Calculated properties

B2V3 (P4/mbm, tetragonal), -0.8% (001) biaxial strain | PBEsol (remark: doubtful: two programs disagree under PBEsol) | R at 589 nm: 48.42 % | imaginary part of the refractive index at 589 nm: 2.613 | imaginary part of the refractive index at 193 nm: 2.517
SSe7Sn3Ti (Pm, monoclinic), -0.8% (001) biaxial strain | r2SCAN+rVV10 | R at 589 nm: 29.89 % | index of refraction at 589 nm: 3.159 | imaginary part of the refractive index at 589 nm: 0.851 | index of refraction at 193 nm: 2.023 | imaginary part of the refractive index at 193 nm: 2.330
CoCrH6 (R-3, rhombohedral) | PBEsol | R at 589 nm: 39.29 % | index of refraction at 589 nm: 2.984 | imaginary part of the refractive index at 589 nm: 1.946 | index of refraction at 193 nm: 1.840 | imaginary part of the refractive index at 193 nm: 1.831
Al3Zr2 (Fdd2, orthorhombic), -1% (001) biaxial strain | MS-B86bl | R at 589 nm: 51.28 % | index of refraction at 589 nm: 3.446 | imaginary part of the refractive index at 589 nm: 2.920 | index of refraction at 193 nm: 1.525 | imaginary part of the refractive index at 193 nm: 2.744
MoPbV2 (Ama2, orthorhombic) | r2SCAN | R at 589 nm: 61.41 % | index of refraction at 193 nm: 1.913
Sc2Ag5 (I4/mmm) | AM05 | R at 589 nm: 63.95 % | index of refraction at 589 nm: 2.051 | imaginary part of the refractive index at 589 nm: 3.667 | index of refraction at 193 nm: 1.175 | imaginary part of the refractive index at 193 nm: 1.544
Ti2Zr2O (P4/mmm), +0.8% biaxial strain in the (110) plane | r2SCAN | R at 589 nm: 59.38 % | index of refraction at 589 nm: 3.213 | imaginary part of the refractive index at 589 nm: 3.727 | index of refraction at 193 nm: 1.025 | imaginary part of the refractive index at 193 nm: 1.821
In3GaP3Sb (Cm) | revTPSS | R at 589 nm: 39.10 % | index of refraction at 589 nm: 4.059 | imaginary part of the refractive index at 589 nm: 1.033 | index of refraction at 193 nm: 1.010 | imaginary part of the refractive index at 193 nm: 2.389